[ωB97M-V//ωB97X-D3(BJ)] dipolar dissociation (DD) channel e⁻ + RuO2(OH) → O⁻ + [RuO(OH)]⁺ + e⁻ (gas phase) (remark: not checked against measurements; unsure, as CCSD(T) disagrees): E_th (thermochemical, 0 K) = 11.28 eV
[r²SCAN-D4//ωB97X-D3(BJ)] dissociative electron attachment to gas-phase GeF2Br2 yielding GeF2Br⁻ + Br (remark: not checked against measurements): E_th (thermochemical, 0 K) = -0.44 eV
[PBE0-D3(BJ)//ωB97X-D3(BJ)] gas-phase dissociative electron attachment e⁻ + SiBr(OMe)2 → Si(OMe)2 + Br⁻ (remark: not checked against measurements): E_th (thermochemical, 0 K) = -1.03 eV
[PBE0-D3(BJ)//ωB97X-D3(BJ)] gas-phase DEA channel Si2HCl5 + e⁻ → SiCl3 + SiHCl2⁻, parent molecule: pentachlorodisilane (remark: not checked against measurements): E_th (thermochemical, 0 K) = 0.93 eV
[PBE0-D3(BJ)//ωB97X-D3(BJ)] the gas-phase dissociative electron attachment e⁻ + SOF3 → SF3⁻ + O (remark: not checked against measurements): E_th (thermochemical, 0 K) = 1.25 eV
[r²SCAN-D4//ωB97X-D3(BJ)] gas-phase dissociative ionization e⁻ + Hf(MeCp)Me(OMe) → HfMe(OMe)⁺ + MeCp + 2 e⁻ (remark: not checked against measurements): E_th (thermochemical, 0 K) = 10.40 eV
[ωB97M-V//ωB97X-D3(BJ)] gas-phase dissociative attachment (e + SnCl2(OH)2 → OH + SnCl2(OH)⁻) (remark: not checked against measurements): E_th (thermochemical, 0 K) = -0.18 eV
[B2GP-PLYP-D3(BJ)//ωB97X-D3(BJ)] gas-phase dissociative ionization e⁻ + Al(SiMe3)Cl → Al(SiMe3) + Cl⁺ + 2 e⁻ (remark: not checked against measurements): E_th (thermochemical, 0 K) = 16.92 eV
[B2GP-PLYP-D3(BJ)//ωB97X-D3(BJ)] CCl2I + F⁺ + 2e⁻ channel in the electron ionization of gas-phase CFCl2I (remark: this method's mean absolute error is over its lab check's limit): E_th (thermochemical, 0 K) = 21.67 eV
[B2GP-PLYP-D3(BJ)//ωB97X-D3(BJ)] RuCl(CO) + Cl⁻ channel of DEA to gaseous RuCl2(CO) (remark: not checked against measurements; a ground state's spin is unsure): E_th (thermochemical, 0 K) = -0.17 eV
[r²SCAN-D4//ωB97X-D3(BJ)] gas-phase dissociative ionization e⁻ + AlH3(NMe3) → AlH2(NMe3) + H⁺ + 2 e⁻ (remark: not checked against measurements): E_th (thermochemical, 0 K) = 17.19 eV
[PBE0-D3(BJ)//ωB97X-D3(BJ)] gas-phase ion-pair formation e⁻ + Hf(OMe)2 → Hf(OMe)⁺ + OCH3⁻ + e⁻ (remark: not checked against measurements): E_th (thermochemical, 0 K) = 9.72 eV
[B2GP-PLYP-D3(BJ)//ωB97X-D3(BJ)] gas-phase ion-pair formation e⁻ + GaHMe2 → GaMe2⁺ + H⁻ + e⁻ (remark: not checked against measurements): E_th (thermochemical, 0 K) = 8.72 eV
[r²SCAN-D4//ωB97X-D3(BJ)] the gas-phase ion-pair formation e⁻ + B(SiCl3)Cl2 → BCl2⁺ + SiCl3⁻ + e⁻ (remark: not checked against measurements): E_th (thermochemical, 0 K) = 8.19 eV
[B2GP-PLYP-D3(BJ)//ωB97X-D3(BJ)] the gas-phase dissociative electron attachment e⁻ + Co(NMe2)2 → Co(NMe2) + NMe2⁻ (remark: not checked against measurements; a ground state's spin is unsure): E_th (thermochemical, 0 K) = 2.72 eV
[B2GP-PLYP-D3(BJ)//ωB97X-D3(BJ)] gas-phase dissociative ionization e⁻ + i-C3F7 → CF3CCF3⁺ (rearranged) + F + 2 e⁻, parent molecule: heptafluoroisopropyl radical (remark: not checked against measurements): E_th (thermochemical, 0 K) = 13.19 eV
[r²SCAN-D4//ωB97X-D3(BJ)] the gas-phase dissociative ionization e⁻ + Sn(SiMe3)Cl3 → SnCl3 + SiMe3⁺ + 2 e⁻ (remark: not checked against measurements): E_th (thermochemical, 0 K) = 9.18 eV
[r²SCAN-D4//ωB97X-D3(BJ)] gas-phase dissociative ionization e⁻ + IrCp(C2H4) → Ir(C2H4)⁺ + Cp + 2 e⁻ (remark: not checked against measurements): E_th (thermochemical, 0 K) = 11.38 eV
[r²SCAN-D4//ωB97X-D3(BJ)] the gas-phase dissociative electron attachment e⁻ + Ti(NMe2)(OH)3 → Ti(NMe2)(OH)2⁻ + OH (remark: not checked against measurements; a ground state's spin is unsure): E_th (thermochemical, 0 K) = 4.67 eV
[B2GP-PLYP-D3(BJ)//ωB97X-D3(BJ)] the gas-phase dissociative ionization e⁻ + Ni(O)H → NiO + H⁺ + 2 e⁻ (remark: not checked against measurements; a ground state's spin is unsure; spin-contaminated): E_th (thermochemical, 0 K) = 15.97 eV
[CCSD(T)//ωB97X-D3(BJ)] (CF3)2COH + H⁻ channel of DEA to gaseous (CF3)2CHOH, parent molecule: hexafluoroisopropanol (remark: not checked against measurements): E_th (thermochemical, 0 K) = 3.41 eV
[B2GP-PLYP-D3(BJ)//ωB97X-D3(BJ)] the gas-phase ion-pair formation e⁻ + SbH2Et → SbH2⁻ + C2H5⁺ + e⁻ (remark: not checked against measurements): E_th (thermochemical, 0 K) = 9.06 eV
[CCSD(T)//ωB97X-D3(BJ)] SnF2Cl + F⁺ + 2e⁻ channel in the electron ionization of gas-phase SnF3Cl (remark: not checked against measurements): E_th (thermochemical, 0 K) = 22.03 eV
[PBE0-D3(BJ)//ωB97X-D3(BJ)] the gas-phase dissociative electron attachment e⁻ + Sn(allyl)Cl3 → SnCl3 + allyl⁻ (remark: not checked against measurements): E_th (thermochemical, 0 K) = 1.70 eV